[DFT-r2SCAN] RhSi (space group Pnma), interstitial Cr: Bader charge on Cr = 0.60 e, magnetic moment on the Cr atom = 2.15 μ_B, V_rel = 17.4 Å^3, minimum Cr-Si distance = 2.23 Å, minimum Cr-Rh distance = 2.46 Å